Calculated properties

Ge(100)-p(2×2) (clean, buckled dimers), surface Ge atom (bonded to 3 Ge, and to O of the adsorbate; 0.4 Å below the adsorbate-free surface's top heavy atom) beside the adsorbed product of the step H2O → OH* + H* (H2O dissociates at a bond to H), coverage 0.78 × 10¹⁴ cm⁻²; r2SCAN on r2SCAN+rVV10 geometries (remark: the product may have lower forms); Ge Bader charge (ground state): 0.65 e; Q_Bader of Ge (final state, incl. core-hole charge): 0.42 e
non-crystalline In–Ga–Zn oxide with [In]:[Ga]:[Zn] = 2:3:1, O atom (neighbours Ga at 1.87 Å (which has 5 O), Ga at 1.92 Å (5 O), Ga at 2.06 Å (5 O), Ga at 2.14 Å (5 O)), pristine, quenched model 3, 1 eV broadening, energies calibrated against the measured ZnO peak; LAK with a full core hole on r2SCAN geometries (remark: not checked against measurements; a learned potential made the glass); O K-edge XAS peak cross-section (1st of 3 peaks): 1.24 Mb; O K-edge absorption cross section at the 2nd of 3 peaks: 0.92 Mb; O K-edge absorption cross section at the 3rd of 3 peaks: 0.88 Mb
bare siloxane-terminated α-quartz SiO2(0001), reaction WF6 → WF5* + F* (dissociative adsorption), simulation cell of area 1.44 nm²; transition-state theory on r2SCAN+rVV10 (remark: this method missed its lab check on barriers; may be largely strain); log10 of the rate constant (s⁻¹) for reaction from the adsorbed state at 300 °C: -10.8; log10 of the rate constant (s⁻¹) for reaction from the adsorbed state at 400 °C: -7.5
a-GaZnO (Ga:Zn = 1:5), O atom (bonded to 4 Zn at 1.89 to 2.04 Å), defect-free quenched configuration #4; r2SCAN with semicore states (remark: such values missed their lab check; a learned potential made the glass); NQCC C_Q for ¹⁷O: 1.99 MHz
bond-breaking step N2O* → NO* + nitrogen adatom on molybdenum (110) with a preadsorbed CH2CHCHCH2 density of 1.8 nm⁻², A = 1.12 nm²; r2SCAN+rVV10//rev-vdW-DF2 (remark: the same calculation in rev-vdW-DF2 missed its lab check on clean surfaces' barriers; the layer rearranges into a lower form than its reference; the layer has a lower arrangement that the search missed; the layer rearranges into a higher form than its reference, and a lower one may exist); activation barrier for the back reaction starting from separately adsorbed products: 3.01 eV
amorphous Ga-Zn oxide (Ga:Zn = 1:1), Ga atom (bonded to 4 O; 3.15 Å from the defect) at an O vacancy (charge +2; the missing O was bonded to 2 Ga and 1 Zn; nearest metals Ga at 2.7 Å, Ga at 3.2 Å, Ga at 3.3 Å, Zn at 3.4 Å and Ga at 3.5 Å); r2SCAN (remark: not checked against measurements; a learned potential made the glass; includes a lasting rearrangement of the glass; without the cell's charged background, about 0.2 eV higher per unit of positive charge; with the core hole its sign may differ); Ga 1s binding energy shift in the initial-state approximation, relative to the Ga mean in the pristine film: 0.38 eV; defect-induced initial-state shift in the Ga 1s binding energy of the same atom: 0.01 eV
a-GaZnO (Ga:Zn = 5:1), Zn atom (bonded to 4 O at 1.92 to 2.00 Å), defect-free quenched configuration #5; LAK on r2SCAN geometries (remark: such values missed their lab check; a learned potential made the glass; the sign means little, as η is near 1); ⁶⁷Zn NQCC (C_Q): -13.0 MHz
monoanion [WO2(C6H5O)(OH)2]⁻ in water solution, trigonal bipyramidal, singlet, ligand bound by 1 phenolic O; ligand, in any protonation state: phenolate; B3LYP-D4/C-PCM with no outer waters; harmonic frequency of the highest-energy normal mode: 3796 1/cm
bare Ru(0001), band of the umbrella of CH3 bonded to N (mixed with the antisymmetric deformation of CH3 bonded to N; 2 modes per cell) at the reacting site before the step NMe2* → NMe* + CH3* (earlier: NMe2 is adsorbed alone), 1.0 nm² cell; rev-vdW-DF2 (remark: not checked against measurements); infrared intensity I_⊥ (per cell, field perpendicular to the surface plane): 3.1 km/mol
uncovered (111) face of rhodium, band of the Rh-O stretch of O bonded to C and Rh (one mode per cell) at the reacting site after the step CoCp(CO)2 → Co(C5H5)(CO)* + CO*, simulation cell of 1.0 nm²; rev-vdW-DF2 (remark: the product may have lower forms); average length of the stretching bonds: 2.205 angstrom
α-Al2O3, Y_{Al}-O_{i} associate, charge +1, spin 1/2, about C1 symmetry, nucleus: Al with 6 O at 1.77 to 1.96 Å, 1.79 Å from the atom with the most spin; HSE06 (remark: the isotropic part lacks core polarization); aluminum-27 A-tensor principal value closest to zero: -14.1 MHz; intermediate-magnitude principal component of A(²⁷Al): -18.2 MHz; largest-magnitude principal component of A(²⁷Al): -18.9 MHz
gaseous OSiMe3, name: trimethylsiloxyl radical; G0W0@ωB97X-D3(BJ)//ωB97X-D3(BJ) (remark: not checked against measurements); binding energy of occupied level 19, counted from the highest, with levels of like energy grouped: 30.4 eV
m-HfO2, C_{O}-W_{Hf} associate, charge -2, spin 1, on the O site with 4 Hf at a mean 2.20 Å, about C1 symmetry, nucleus: Hf with 6 O at 2.08 to 2.30 Å and 1 C at 2.10 Å, 3.88 Å from the atom with the most spin; r2SCAN on HSE06 geometries; atomic spin population (Voronoi partitioning): 0.062 electrons
N_O near the a-Al2O3/a-InGaZn4O7 interface, 0.3 Å from interface 1 in a-Al2O3, coordinated by 1 Al, 1 Ga and 2 Zn; TASK (remark: one site in one model; the glass itself may hold the carrier; not converged with the cell's size; the same calculation in HSE06 missed its lab check); ε(+1/-1) − E_VBM, a-InGaZn4O7: 0.32 eV
InGaZnO4 (space group P2/m), Ir on Ga's site, Ga and Zn ordered in rows, charge 0, spin 1, about Cs symmetry, nucleus: Ga with 5 O at 1.86 to 2.21 Å, 3.39 Å from the atom with the most spin, mean of 2 alike; HSE06; ⁶⁹Ga quadrupole coupling constant: 13.6 MHz; quadrupole asymmetry parameter: 0.51; atomic spin population (Voronoi partitioning): 0.011 electrons; s contribution to the site's PAW-sphere spin magnetisation: 0.005 electrons; local p-channel spin population (PAW-sphere projection): 0.006 electrons; d-projected spin magnetization within the atom's PAW sphere: 0.003 electrons
diffusion of subsurface B toward the Si/Ti-terminated TiSi(210) surface, axes b < c < a, 1.0 B atoms/nm², from its most stable site 2.15 to 4.3 Å deep to that up to 2.15 Å deep; r2SCAN+rVV10 + harmonic transition-state theory on rescaled rev-vdW-DF2 geometries and vibrations (remark: not checked against measurements); decimal logarithm of the rate constant k in reciprocal seconds at 200 °C: -7.1; decimal logarithm of the rate constant k in reciprocal seconds at 300 °C: -3.6; decimal logarithm of the rate constant k in reciprocal seconds at 400 °C: -1.2
initially bare InP(110), after adsorbing 4.1 Br per nm², reaction Br(g) → Br(surface), 1.47 nm² cell; r2SCAN+rVV10 (remark: this method missed its lab check on metals; a rebuilt layer, which a real surface needn't reach); mean energy change of the reaction on going from zero to this coverage: -2.98 eV
polar orthorhombic (Pca21) ZrO2 with Al on 3.12% of the cation sites and Cl on 1.56% of the anion sites, stress-free, one quasi-random Zr31AlO63Cl cell; r2SCAN+rVV10; crystallographic density: 5.930 g/cm³; effective frequency of the polar lattice vibrations: 300 1/cm
clean Sc2O3(111), bixbyite (D5_3) structure, ligand transfer O* + Hacac → O-H* + acac*, which hands acac to a top Sc atom (originally bonded to 5 O), cell area 1.67 nm²; rev-vdW-DF2//r2SCAN+rVV10 (remark: not checked against measurements); adsorption energy before reaction (negative if bound): -1.30 eV; ΔE_rxn (separated reactants → product): -1.85 eV; ΔE_rxn from separated reactants to product, lowest-energy surface structure found: -2.20 eV
AlN, O_{N}-Ti_{Al} associate, charge -1, spin 3/2, about C1 symmetry, nucleus: N with 4 Al at 1.85 to 1.91 Å, 3.51 Å from the atom with the most spin; DD-PBE0 on HSE06 geometries; isotropic hyperfine parameter A_iso of ¹⁴N: 14.3 MHz; nitrogen-14 anisotropic hyperfine parameter (A∥ − a)/2: 1.06 MHz; quadrupolar coupling constant C_Q for nitrogen-14: -0.24 MHz; atomic spin population (Voronoi partitioning): 0.084 electrons
the reaction Si2H6* → SiH3SiH2* + H* on Si-terminated tetragonal MoSi2(112) precovered with 2.4 (CH3)3CN per nm², 1.65 nm² cell; harmonic transition-state theory on r2SCAN+rVV10//rev-vdW-DF2 (remark: the same calculation in rev-vdW-DF2 missed its lab check on clean surfaces' barriers); log10(k_f/s⁻¹) at 200 °C: 4.1; log10(k_f/s⁻¹) at 300 °C: 5.3; log10(k_f/s⁻¹) at 400 °C: 6.2; base-10 logarithm of the per-site reverse rate constant in s⁻¹ at 300 °C and unit coverages: -1.3; log10 of the reactive uptake coefficient at 300 °C, excluding site blocking by the layer: -7.1
Si–Ge bond cleavage in Si(GeH3)3-GeH3 (a cluster model of SiGe) by aqueous F⁻ in the presence of NH4⁺, associative mechanism, 3 additional explicit waters, preformed etchant complex at 1 mol/L; LC-ωPBE-D3(BJ)/SMD//B3LYP-D4 (remark: this method missed its lab check); Gibbs energy change ΔG for forming the prereaction complex from the separated reactants at 25 °C: 24.0 kJ mol⁻¹; Gibbs energy of activation Δ‡G for TS1 measured from the isolated reactants (formation of the Si-F bond, 25 °C): 82.4 kJ mol⁻¹; relative Gibbs energy of intermediate 1 (adduct, 25 °C, separated reactants = 0): 76.2 kJ mol⁻¹; Gibbs energy at 25 °C of the second transition state, where the silicon–germanium bond breaks, referenced to infinitely separated reactants: 115.4 kJ mol⁻¹; relative Gibbs energy ΔG of INT2 (bond cleaved, incoming group bound to the central atom, 25 °C, separated reactants as zero): 110.0 kJ mol⁻¹; Gibbs free energy of TS3 (2 H transfers) relative to the separated reactants at 25 °C: 137.8 kJ mol⁻¹
an extra Na atom in amorphous Ni60Nb40, relaxed from the largest voids, mean over sites; r2SCAN (remark: a learned potential made the glass); Bader partial charge of sodium at rest, not at the saddle point: 0.72 e; atomic volume of Na at its relaxed site from Bader analysis: 6.9 Å³; μ(Na) at the equilibrium site: 0 Bohr magnetons; relaxed NN distance around Na: 2.52 angstrom
4H-SiC (space group P63mc), F_{C}-V_{C} associate, kk configuration on C sites, total magnetic moment 0 μ_B for q = +1 and 1 μ_B for q = 0, metastable configuration for q = +1; HISS (remark: such values missed their lab check); lattice relaxation energy in charge state +1, starting from the relaxed structure of charge state 0: 0.78 eV; lattice relaxation energy in charge state 0, starting from the relaxed structure of charge state +1: 0.67 eV
α-AlF3(01-12) with a single AlF3 ad-unit, ligand transfer F* + Al(CH3)3 → CH3* + AlF(CH3)2, which hands CH3 to the added Al atom (originally bonded to 5 F; already with 2 CH3 in place of as many F), cell area 1.92 nm²; RPBE//r2SCAN+rVV10 (remark: not checked against measurements; other bonds change too; the product has a lower form); overall reaction energy, separated reactants to separated products: 1.56 eV; ΔE_des of the gaseous product: 1.52 eV
Fd-3m Ge_(1−x)Cd_x with x = 1.56% (6.8×10²⁰ substitutional Cd atoms per cm³), periodic arrangement of neutral dopant atoms, undoped bulk r2SCAN cell dimensions, without spin-orbit coupling, E_CBM evaluated at L; LAK on r2SCAN geometries (remark: not checked against measurements); energy of the lowest VBM-derived level in the doped crystal relative to the undoped VBM: -0.612 eV; VBM spectral weight (lowest split component): 21 %; energy of the second-lowest VBM-derived level in the doped crystal relative to the undoped VBM: 0.308 eV; share of the valence-band-edge spectral weight in the second-lowest split level: 77 %
a-InGaO (In:Ga = 1:1), O atom (neighbours Ga at 1.89 Å (which has 5 O), In at 2.16 Å (6 O), In at 2.20 Å (6 O), In at 2.37 Å (5 O)), pristine, quenched model 8, 1 eV broadening, energies calibrated against the measured ZnO peak; r2SCAN with a full core hole (remark: such values missed their lab check; a learned potential made the glass); oxygen K-edge XAS onset (0.25 Mb cross-section threshold): 532.27 eV; O K-edge XAS centroid (528–548 eV): 538.36 eV; O K-edge XANES peak energy (peak 1 of 2): 533.8 eV; absorption peak position E_peak at the O K edge (peak 2 of 2): 540.0 eV
β-Si3N4(10-10) with 4.5 NH2 and 4.5 NH per nm², Al atom (bonded to 2 C and Cl, and to N of the surface) of intact adsorbed AlMe2Cl, coverage 0.76 per nm²; HSE06 ΔSCF on r2SCAN+rVV10 geometries (remark: not checked against measurements); Al 2p3/2 photoelectron binding-energy shift ΔE_b, taking Al bonded to 2 C and Cl in gaseous AlCl(CH3)2 as zero: -2.87 eV
wurtzite Al0.75Sc0.25N with Si on 6.25% of the cation sites and compensating vacancies on 2.08% of the cation sites, (0001) film at +3% biaxial strain, one quasi-random Al32Sc12Si3N48 cell, uniform polarization reversal through the layered hexagonal structure; HSE06 on r2SCAN+rVV10 geometries (remark: not checked against measurements); polarization reversal barrier: 121.7 meV per formula unit
TaSi2 (space group P6222), unsupported nanowire of diameter 0.58 nm with its axis along [10-10], made, 15 atoms per unit cell, composition Ta5Si10; RPBE on rescaled r2SCAN geometries (remark: partly reconstructed from the ideal cut); density of states at the Fermi level: 0.361 states/(eV atom)
a-InZnO (In:Zn = 5:1), In atom (bonded to 6 O; 2.57 Å from the defect) at interstitial H (charge -1; as a hydroxyl; nearest metals Zn at 2.2 Å, In at 2.3 Å, In at 2.6 Å, In at 2.8 Å and In at 3.4 Å); HSE06 on r2SCAN geometries (remark: such values missed their lab check, which had only other elements; a learned potential made the glass; it may ionize in a larger cell; metals trap two of the electrons, and in HSE06 such forms are almost never as stable as charge +1); QCC C_Q for In-115: 246 MHz
diamond cubic Si (space group Fd-3m), Au on Si's site next to interstitial F, in its lowest form at each charge; r2SCAN; minimum principal component of the elastic dipole tensor, charge state +1, Fermi level at the valence band maximum (positive for expansion): 0.9 eV; intermediate principal value of the elastic dipole tensor (positive = expansive) for charge state +1, Fermi level at the VBM: 7.6 eV; highest principal component of the elastic dipole tensor, P_max (charge state +1, Fermi level at the valence band maximum, positive for expansion of the host): 19.1 eV